Crystal, Case, Functional, Remark, avg. phonon-defect relaxation rate 1/τ_def (f = 2 THz) [ns⁻¹], avg. phonon-defect relaxation rate 1/τ_def (f = 3 THz) [ns⁻¹], avg. phonon-defect relaxation rate 1/τ_def (f = 4 THz) [ns⁻¹], avg. phonon-defect relaxation rate 1/τ_def (f = 6 THz) [ns⁻¹], avg. phonon-defect relaxation rate 1/τ_def (f = 8 THz) [ns⁻¹], avg. phonon-defect relaxation rate 1/τ_def (f = 12 THz) [ns⁻¹]
zincblende carborundum, "platinum on the carbon site, charge +2, no free-carrier scattering, 1e20 defects/cm³", r²SCAN + T-matrix and Boltzmann transport, this method missed its lab check on dopants that give free carriers; the defect's scattering is probably a little low, 14, 560, 40, 37, 96, 110